1. ZnAl$_{10}$O$_{16}$ (No. 160), at T = 600 K: DFT (r2SCAN) third-order anharmonic force in classically sampled thermal configurations as a percent of the harmonic force 16, 4ph percentage of the scattering rate of heat-carrying modes 5, tunnelling contribution as a percentage of thermal conductivity 16
2. MgMnSnO$_{4}$ (No. 74), at T = 600 K: r2SCAN+U third-order anharmonic force in classically sampled thermal configurations as a percent of the harmonic force 23, 4ph percentage of the scattering rate of heat-carrying modes 9, tunnelling contribution as a percentage of thermal conductivity 7
3. ilmenite-type TlSbO3 (R-3), at 300 K: r2SCAN+rVV10 third-order anharmonic force in classically sampled thermal configurations as a percent of the harmonic force 14, 4ph percentage of the scattering rate of heat-carrying modes 8, tunnelling contribution as a percentage of thermal conductivity 4
4. K$_{2}$LiTiAs$_{2}$ (No. 72), at T = 600 K: r2SCAN+rVV10 third-order anharmonic force in classically sampled thermal configurations as a percent of the harmonic force 28, 4ph percentage of the scattering rate of heat-carrying modes 18, tunnelling contribution as a percentage of thermal conductivity 10